Computed values

cubic SiC (F$\bar{4}$3m), cleavage along the (111) plane, cut between atomic planes 1.89 Å apart, with Si outermost on one side and C on the other | r²SCAN | rigid separation energy (at a rigid opening of 0.15 Å) 0.300 J/m² | rigid separation energy (at a rigid opening of 0.3 Å) 0.976 J/m² | rigid separation energy (at a rigid opening of 0.45 Å) 1.806 J/m² | rigid separation energy (at a rigid opening of 0.51 Å) 2.152 J/m² | rigid separation energy (at a rigid opening of 0.6 Å) 2.670 J/m² | rigid separation energy (at a rigid opening of 0.8 Å) 3.773 J/m²
Si (Fd-3m), cleavage on the (311) plane, cut between atomic planes 0.41 Å apart | r²SCAN | rigid separation energy (at a rigid opening of 0.15 Å) 0.101 J/m² | rigid separation energy (at a rigid opening of 0.3 Å) 0.354 J/m² | rigid separation energy (at a rigid opening of 0.45 Å) 0.704 J/m² | rigid separation energy (at a rigid opening of 0.6 Å) 1.110 J/m² | rigid separation energy (at a rigid opening of 0.8 Å) 1.690 J/m² | rigid separation energy (at a rigid opening of 1.05 Å) 2.412 J/m²